DFT results

Compound, Case, Functional, Remark, "ΔE_ZPE‡ (forward, H) [eV]", "ΔE_ZPE‡ (forward, D) [eV]", "Zero-point shift of the backward barrier, protium [eV]", "Change in reverse barrier height due to zero-point energy, D case [eV]", "Change in reaction energy due to zero-point energy, for hydrogen [eV]", "Difference in zero-point energy between products and reactants, with deuterium [eV]"
regular Si-O bond near the interface of SiO2 on the polar faces of 4H-SiC, "0.1 Å into the amorphous SiO2 from interface 1, the Si face, (0001), of 4H-SiC against SiO2, total charge 0, reaction: Si-O + H2O → Si-OH + H-O", r2SCAN, "one path at one site in one model; the bonds that change differ from those named; more than one step, with one saddle converged; only H's modes are counted, with one too many at the saddle; not checked against measurements", 0.040, 0.028, 0.011, 0.008, 0.029, 0.021